{"compound": "Pd at the (20-21)[1-210] symmetric tilt grain boundary in hcp Ru", "system": "one solute atom per 0.72 nm²", "method": "DFT-r2SCAN", "remark": "this method missed its lab check", "solute binding energy at the most stable site relative to a substitutional site in bulk Ru, negative if bound [eV]": -0.58}